Calculated properties

At the r2SCAN on r2SCAN+rVV10 geometries level, an O atom (in ClMoO2; bonded to Mo, and to Co of the surface) of the adsorbed product of the step MoO2Cl2 → MoO2Cl* + Cl* on clean (0001) surface of cobalt (adsorbate coverage of 1.19 per nm²) (remark: the product may have lower forms) shows a Bader charge of O (ground state) of -0.91 e, a Bader charge of O (with the core hole, counting its charge) of -0.65 e and an adsorbate's gain of Bader electrons with the core hole (which overstates the charge transfer) of 0.85.
According to r2SCAN ΔSCF on r2SCAN+rVV10 geometries, a C atom (in C4H10AlO; bonded to 3 H and Al) of the adsorbed product of the step AlMe2(OiPr) → AlMe(OiPr)* + Me* on clean (110) surface of tungsten (adsorbate coverage of 0.88 per nm²) (remark: its lab check passed, but had no case like this; the product may have lower forms; a charge-transfer final state, so the main line may lie higher) has a core-level C 1s binding energy (from the Fermi level, calibrated to one measured line) of 283.55 eV.
According to RPBE, Ru in fcc Ir: grain-boundary diffusion, Σ9 (221)[1-10] symmetric tilt (remark: the same calculation in r2SCAN missed its lab check; not relaxed in its magnetic state) has a segregation energy from its most stable site in bulk Ir (negative if bound) of -0.05 eV.
At the B2GP-PLYP-D3(BJ)//ωB97X-D3(BJ) level, the gas-phase dissociative electron attachment e⁻ + GaCl2(hfac) → GaCl2 + hfac⁻ (hfac: hexafluoroacetylacetonato) (remark: not checked against measurements) shows a thermochemical threshold energy at 0 K of 0.48 eV.
According to HSE06, the Zr–H complex (Zr(Hf)–H(i)) in baddeleyite-type hafnia (charge 0, spin 1/2, about C1 symmetry, nucleus: Zr with 7 O at 2.14 to 2.25 Å and 1 H at 2.34 Å, part of the defect and with the most spin) (remark: this charge is never the stable one) has a net spin on the atom (in its Voronoi cell) of 0.480 electrons, a net s spin on the atom (in its PAW sphere) of 0.040 electrons, a net d spin on the atom (in its PAW sphere) of 0.361 electrons and a net f spin on the atom (in its PAW sphere) of 0.001 electrons.
According to ωB97M-V//r2SCAN+rVV10, octafluorocyclobutane adsorbed on bare β-Si3N4(0001) (coverage 0.67 per nm², reacted: split into C4F5 (on N and Si) and 3 × F (on Si), 3 C-F bonds opened) (remark: not checked against measurements; the surface is metastable, as it has a lower form; other products may be lower) has a reactive adsorption energy from the gas (negative if exothermic) of -7.09 eV.
According to HSE06 ΔSCF on r2SCAN geometries, Rh on Ga's site in zinc-blende GaAs in F-43m (charge +2, atom: As with 1 Rh at 2.37 Å and 3 Ga at 2.52 Å, 2.4 Å from the defect) (remark: such values missed their lab check; one k-point can split like atoms by about 0.3 eV; less sure, as charge may have moved towards the hole) has a core-level As 3d binding-energy shift (relative to the perfect crystal) of 0.75 eV.
At the LAK with a full core hole on r2SCAN geometries level, an O atom (of a hydroxyl; neighbours Zn at 2.04 Å (which has 5 O), In at 2.23 Å (5 O), In at 2.36 Å (6 O); H at 0.992 Å; 0.99 Å from the defect) at interstitial H (charge +1; as a hydroxyl; nearest metals Zn at 2.4 Å, In at 2.6 Å, Zn at 2.7 Å, In at 2.7 Å and In at 2.8 Å) in amorphous indium zinc oxide with an atomic In:Zn ratio of 5:1 (spectrum broadened by 1 eV, photon energies calibrated using the experimental ZnO peak) (remark: not checked against measurements; a learned potential made the glass) shows a peak cross-section of the O K-edge absorption (the only peak) of 1.36 Mb.
At the HSE06 on r2SCAN geometries level, an O atom (bonded to 1 In and 2 Ga; 2.63 Å from the defect) (the lower in coupling of 2 such) at an O vacancy holding two H (charge 0; as two H on metals; the missing O was bonded to 3 Ga; nearest metals Ga at 1.9 Å, Ga at 2.3 Å, Ga at 2.4 Å, Ga at 2.9 Å and Ga at 3.0 Å) in amorphous indium gallium oxide with an atomic In:Ga ratio of 1:2 (remark: such values missed their lab check; a learned potential made the glass) shows a quadrupole coupling C_Q of ¹⁷O of 4.09 MHz.
At the HSE06 level, substitutional Sn on the Bi site in rhombohedral bismuth(III) selenide (remark: a further charge may be stable; this method missed its lab check) shows a highest stable charge of 1 e and a lowest stable charge of -1 e.
At the r2SCAN on HSE06 geometries level, the C–Zn complex (C(Al)–Zn(Al)) in alpha-aluminum oxide (charge -1, spin 1/2, about C1 symmetry, nucleus: Zn with 6 O at 1.92 to 2.20 Å, part of the defect, 2.84 Å from the atom with the most spin) shows a quadrupole coupling eQVzz/h of ⁶⁷Zn of 17.6 MHz and a net spin on the atom (in its Voronoi cell) of 0.001 electrons.
At the PBEsol ΔSCF on r2SCAN geometries level, the C–F complex (C(Si)–F(C)) in 4H-silicon carbide (4H polytype, charge -1, on the C site with 4 Si at 1.88 to 1.90 Å and the Si site with 4 C at 1.89 to 1.90 Å, atom: Si with 1 F at 1.62 Å and 3 C at 1.83 to 1.86 Å, 1.6 Å from the defect) (remark: such values missed their lab check; the frozen core may make Si's shifts 10 to 20% too large) shows a core-level Si 2p binding-energy shift (relative to the same site in the perfect crystal) of 0.32 eV and a core-level Si 2p binding-energy shift (relative to the mean over Si's sites in the perfect crystal) of 0.30 eV.
At the r²SCAN level, an O atom (bonded to 1 Ga and 2 Zn; to 1 In, 1 Ga and 2 Zn without the defect; 2.84 Å from the defect) at an O vacancy holding one H (charge -1; as H on metal; the missing O was bonded to 1 In, 1 Ga and 2 Zn; nearest metals Ga at 1.8 Å, Zn at 2.1 Å, In at 2.4 Å, Zn at 2.7 Å and Ga at 3.2 Å) in amorphous In-Ga-Zn-O (In:Ga:Zn = 3:2:1) (remark: such values missed their lab check; a learned potential made the glass; it may ionize in a larger cell; metals trap two of the electrons, and in HSE06 such forms are almost never as stable as charge +1) shows a quadrupole coupling C_Q of ¹⁷O of 2.52 MHz and a field-gradient asymmetry η of 0.82.
According to r²SCAN, substitutional Na on the Ta site in tantalum nitride in P-62m, no. 189 (energetically preferred site among the inequivalent ones) has a Bader charge of Na of 0.82 e, a magnetic moment of Na of 0 μB, a relaxation volume of 0.7 Å³, a shortest Na-N distance of 2.25 Å and a shortest Na-Ta distance of 2.87 Å.
At the rev-vdW-DF2 level, the band of the Ge-H stretch of GeH bonded to Ge and two Si (one mode per cell) at the reacting site after the step BH3(g) → BH2* + H* (at two bonded surface atoms (bare Ge and bare Ge)) on Si(110) covered with hydrogen except at the reacting site (in-plane cell area of 1.3 nm²) (remark: not checked against measurements; the product may have lower forms) shows an infrared intensity (per cell, field normal to the surface) of 9.0 km/mol.
At the DLPNO-CCSD(T)/CBS//B3LYP-D4 plus ωB97M-V/SMD solvation level, the aqueous cleavage of the Si-P bond of SiH2(OH)-PH2 (a cluster model of phosphorus-doped silicon) by NH2O⁻ (3 further explicit waters, etchant at 1 mol/L, associative path) (remark: this method missed its lab check) shows a Gibbs energy barrier at 25 °C (largest rise from the reactants or any minimum reached first) of 37.8 kJ/mol and a log10 of the Eyring rate per bond in s⁻¹ (25 °C, 1 mol/L of etchant) of 6.2.